With RPBE//rev-vdW-DF2, we obtain for the surface reaction Al(CH₃)F_ads → AlF_ads + CH₃_ads over Mo(110) (remark: no saddle, as the path falls straight to the products) a forward barrier on the proposed reaction coordinate, measured from the adsorbed reactant of 0.26 eV.

With LC-ωPBE-D3(BJ)/SMD//B3LYP-D4, we obtain for HF₂⁻-induced Si–N bond scission at the Si(OH)₂-NH unit of the silicon nitride model ring Si(OH)₂NH(SiH₂NH)₃ in water (associative pathway, 3 additional explicit waters, etchant concentration 1 mol/L) (remark: this method missed its lab check; ωB97M-V's Si-N barriers are far below those from measured etch rates) a Δ‡G at 25 °C (greatest increase from the reactants or any preceding local minimum) of 59.1 kJ mol⁻¹ and a log10(k_Eyring/s⁻¹) per bond at 25 °C with 1 mol/L etchant of 2.4.

Calculations on the isolated neutral Ar–Cs diatomic system (head-on approach along the lowest potential curve found, at the stated c.m. energy) with scalar-relativistic Hartree-Fock (remark: not checked against measurements) yield a r_min at 1000 eV of 0.603 Å and a r_min at 3000 eV of 0.4084 Å.

With B2GP-PLYP-D3(BJ)//ωB97X-D3(BJ), we obtain for the gas-phase ion-pair formation e⁻ + Pt(O2CH)2 → Pt(O2CH)⁺ + O2CH⁻ + e⁻ (remark: not checked against measurements) a thermochemical threshold Eth(0 K) of 9.77 eV.

Calculations on P42/nmc HfO₂ containing 6.25 cation% Gd, 3.12 cation% Ti and compensating vacancies on 1.56% of O sites (no applied stress, one SQS realization with cell contents Hf₂₉Gd₂TiO₆₃) with r2SCAN+rVV10 yield a CN_eff(O) of 3.3 and an average bond length lav of O of 2.135 Å.

With DFT (PBEsol), we obtain for polar orthorhombic (Pca21) ZrO2 with Sr on 3.12% of the cation sites and compensating vacancies on 1.56% of the O sites ((001) film at +3% biaxial strain, one quasi-random Zr31SrO63 cell, single domain, axis 1 the long one and 3 along the polarization as counted from fluorite) (remark: not checked against measurements) an e33 of -2.48 C/m2, an e31 of -3.89 C/m2, an e32 of -2.69 C/m2, an e15 of -0.77 C/m2 and an e24 of 0.39 C/m2.

With HSE06 hybrid DFT, we obtain for vanadium at an interstitial site in diamond cubic elemental silicon [Fd-3m] (charge +2, spin 3/2, about Td symmetry, nucleus: Si with 4 Si at 2.35 to 2.36 Å, 6.09 Å from the atom with the most spin, mean of 24 alike) (remark: the isotropic part lacks core polarization) a Si-29 contact hyperfine constant of -0.56 MHz and an anisotropic ²⁹Si hyperfine constant b (A∥ = a + 2b) of -0.12 MHz.

With rev-vdW-DF2//r2SCAN+rVV10, we obtain for the ligand transfer F* + Si(CH3)4 → CH3* + SiF(CH3)3, which hands CH3 to the added Hf atom (originally bonded to 6 F) on HfF₄(100) surface with one added formula unit of HfF₄ (periodic surface cell, 1.52 nm² in area) (remark: not checked against measurements) an adsorption energy before reaction (negative if bound) of -0.31 eV, a ΔE_rxn (separated reactants → separated products) of 0.78 eV, a ΔE_rxn (separated reactants → adsorbed products, before desorption) of -0.07 eV and a desorption energy (E_des) of the gas-phase product of 0.86 eV.